Calculated properties

A (001)-oriented surface of CrSbS₃ (Pnma, no. 62) (film thickness 18.8 Å) was studied in r2SCAN, where its largest atomic spin magnetic moment equals 2.937 μB.
An Ag-for-Cu substitution in La₂Pd₂Cu (C2/m, no. 12) (site fraction 1/6) was studied in HSE06, where its density of states within about 0.4 eV of the Fermi energy equals 0.584 states/eV per atom.